Simulation summary

formula; system; theory; remark; log10 of the net rate per site in s⁻¹, ignoring competing reactions (150 °C); log10 of the net rate per site in s⁻¹, ignoring competing reactions (250 °C); log10 of the net rate per site in s⁻¹, ignoring competing reactions (350 °C)
amorphous SiO2 with 4.1 OH per nm²; "reaction O-H* + Ru(tmm)(CO)3 → O-Ru(CO)3(tmm·H)* (Ru(tmm)(CO)3 = tricarbonyl(trimethylenemethane)ruthenium) at a full inhibitor layer of trimethoxy(propyl)silane (bound by Si(nPr)(OMe)3 + H* → SiC5H13O2* + CH4O; 2.8 per nm²), 1.45 nm² cell, gas at 10 Pa"; transition-state theory on rev-vdW-DF2//r²SCAN+rVV10; "not checked against measurements; an upper limit; from a constrained structure, not a true saddle; one patch of a glass that a learned potential made; the final products' energy is unknown; the slab has a lower form; the true top may be higher; with estimated vibrations"; -24.2; -19.9; -17.0